First-principles data

At the DFT-HSE06 level, the nitrogen-zirconium pair (N_i–Zr_Al) in AlN (aluminum nitride) (charge -1, spin 1/2, about C1 symmetry, nucleus: Al with 4 N at 1.76 to 1.91 Å, 3.36 Å from the atom with the most spin) (remark: this charge is never the stable one; the isotropic part lacks core polarization) shows a principal ²⁷Al hyperfine coupling of smallest magnitude of -15.0 MHz, an intermediate-magnitude principal component of A(²⁷Al) of -19.6 MHz and a largest-magnitude principal value of the ²⁷Al hyperfine tensor of -19.7 MHz.

At the DFT-HSE06 level, the germanium-calcium pair (Ge_Al–Ca_Al) in alpha-alumina (charge +1, spin 1/2, about C1 symmetry, nucleus: Al with 6 O at 1.80 to 2.01 Å, 1.99 Å from the atom with the most spin) (remark: the isotropic part lacks core polarization) shows a principal ²⁷Al hyperfine coupling of smallest magnitude of -14.1 MHz, an intermediate-magnitude principal component of A(²⁷Al) of -15.3 MHz and a largest-magnitude principal value of the ²⁷Al hyperfine tensor of -16.4 MHz.